Calculated properties

Calculations on Ti–N bond breaking by HF2⁻(aq) in the TiF3-NHTi(OH)3 cluster model of an oxidized Ti nitride surface (3 added explicit waters, c(etchant) = 1 mol/L, via initial addition of the new group to the metal) with PBE0-D3(BJ)/SMD//B3LYP-D4 (remark: this method missed its lab check; includes the metal's uptake of water; the metal may hold too few waters; forms with a further bridge, which can be much lower, were left out) yield a G(reactant complex) − G(separated reactants) at 25 °C of -64.7 kJ mol⁻¹, a relative Gibbs energy of TS1 (Ti-F bond forming and H transfer, 25 °C, separated reactants taken as zero) of -27.1 kJ mol⁻¹, a relative Gibbs energy ΔG of the intermediate (bond uncleaved, incoming non-water group bound to the metal, 25 °C, separated reactants as zero) of -94.9 kJ mol⁻¹, a relative free energy of TS2 at 25 °C (Ti-N cleavage, separated reactants taken as zero) of -49.0 kJ mol⁻¹ and a product-complex free energy at 25 °C, referenced to the free reactants of -173.2 kJ mol⁻¹.
Calculations on HF2⁻-mediated Si–N bond breaking in the Si(NH2)3-NH2 cluster model of silicon nitride in water (explicit solvation by 2 further H2O, 1 mol dm⁻³ etchant, by an associative mechanism) with DLPNO-CCSD(T)/CBS//B3LYP-D4 plus ωB97M-V/SMD solvation (remark: this method missed its lab check) yield a G(reactant complex) − G(separated reactants) at 25 °C of 32.0 kJ mol⁻¹, a ΔG_TS1 relative to the sum of the isolated reactants (Si–F bond making, T = 25 °C) of 48.3 kJ mol⁻¹, a ΔG for forming the first intermediate, an adduct, from the separate reactants at 25 °C of -20.7 kJ mol⁻¹, a G(INT2, adduct) − G(separated reactants) at 25 °C of -20.0 kJ mol⁻¹, a relative free energy of TS2 at 25 °C (Si-N cleavage, separated reactants taken as zero) of 8.7 kJ mol⁻¹ and a product-complex free energy at 25 °C, referenced to the free reactants of -60.4 kJ mol⁻¹.
Calculations on the OH⁻ etching of the Si-H bond of the Si(CH3)3-H cluster (model for H-rich SiC or SiCO) in water (explicit solvation by 3 further H2O, 1 mol dm⁻³ etchant, by an associative mechanism) with DLPNO-CCSD(T)/CBS//B3LYP-D4 plus ωB97M-V/SMD solvation (remark: this method missed its lab check) yield a G(reactant complex) − G(separated reactants) at 25 °C of 33.2 kJ mol⁻¹, a ΔG_TS1 relative to the sum of the isolated reactants (Si–O bond making, T = 25 °C) of 83.5 kJ mol⁻¹, a ΔG for forming the first intermediate, an adduct, from the separate reactants at 25 °C of 71.6 kJ mol⁻¹, a relative free energy of TS2 at 25 °C (Si-H cleavage, separated reactants taken as zero) of 85.4 kJ mol⁻¹, a relative Gibbs energy ΔG of INT2 (bond cleaved, incoming group bound to the central atom, 25 °C, separated reactants as zero) of 38.6 kJ mol⁻¹ and a product-complex free energy at 25 °C, referenced to the free reactants of -74.0 kJ mol⁻¹.
With DLPNO-CCSD(T)/CBS//B3LYP-D4 plus ωB97M-V/SMD solvation, we obtain for the aqueous oxidation of the Si-H bond of Si(SiH3)F2-H (a cluster model of silicon) by H2O2 with HCl (3 additional explicit water molecules, 1 M preassociated etchant, stepwise oxidation) (remark: this method missed its lab check) a G(reactant complex) − G(separated reactants) at 25 °C of 25.4 kJ mol⁻¹, a G_rel of the intermediate (adduct, 25 °C, separated reactants as reference) of 61.6 kJ mol⁻¹, a Gibbs energy of the second transition state relative to the separated reactants (Si-O forms, H-O forms, Si-H breaks, O-O breaks and H transfer, 25 °C) of 100.8 kJ/mol and a product-complex free energy at 25 °C, referenced to the free reactants of -462.0 kJ mol⁻¹.
Calculations on the aqueous oxidation of the Si-Sb bond of SiH2(OH)-SbH2 (a cluster model of antimony-doped silicon) by ClO⁻ (one-step oxidation pathway at c_etchant = 1 M, model with 3 additional explicit H₂O) with DLPNO-CCSD(T)/CBS//B3LYP-D4 plus ωB97M-V/SMD solvation (remark: this method missed its lab check) yield a G(reactant complex) − G(separated reactants) at 25 °C of 22.2 kJ mol⁻¹, a Gibbs energy of the transition state relative to the separated reactants (Si-O forms, Sb-O forms, Si-Sb breaks and O-Cl breaks, 25 °C) of 38.2 kJ/mol and a product-complex free energy at 25 °C, referenced to the free reactants of -383.7 kJ mol⁻¹.
With ωB97M-V/C-PCM//B3LYP-D4, we obtain for Ge–Ge bond oxidation in GeH2(GeH3)-GeH3 (a germanium cluster model) by H2O2 in aqueous solution (etchant 1 mol dm⁻³, 1 additional explicit solvent water, single-step oxidation) (remark: this method missed its lab check) a G(reactant complex) − G(separated reactants) at 25 °C of 44.0 kJ mol⁻¹, a TS free energy vs. isolated reactants (2 new Ge-O bonds, Ge-Ge and O-O cleaved) at 25 °C of 185.8 kJ mol⁻¹ and a product-complex free energy at 25 °C, referenced to the free reactants of -311.9 kJ mol⁻¹.
Calculations on the aqueous Zn(OH)(H2O)2-SeH + HCl reaction (Zn–Se cleavage, ZnSe cluster model) (3 additional explicit water molecules, 1 M preassociated etchant, incoming ligand binds to the metal first) with LC-ωPBE-D3(BJ)/SMD//B3LYP-D4 (remark: this method missed its lab check; includes the metal's uptake of water; the metal may hold too few waters) yield a G(reactant complex) − G(separated reactants) at 25 °C of -61.0 kJ mol⁻¹, a ΔG_TS1 relative to the sum of the isolated reactants (Zn–Cl bond making, T = 25 °C) of -38.2 kJ mol⁻¹, a relative Gibbs energy ΔG of the intermediate (bond uncleaved, incoming non-water group bound to the metal, 25 °C, separated reactants as zero) of -76.6 kJ mol⁻¹, a relative free energy of TS2 at 25 °C (Zn-Se cleavage, separated reactants taken as zero) of -19.5 kJ mol⁻¹ and a product-complex free energy at 25 °C, referenced to the free reactants of -29.0 kJ mol⁻¹.
Calculations on the Si-O bond-breaking step in the wet etch of Si(CH3)(OH)2-OSiH3 (low-k organosilicate glass cluster model) by aqueous HF with H3PO4 (associative mechanism, 3 additional explicit waters, preformed etchant complex at 1 mol/L) with r2SCAN-D4/SMD//B3LYP-D4 (remark: this method missed its lab check) yield a G(reactant complex) − G(separated reactants) at 25 °C of 11.2 kJ mol⁻¹.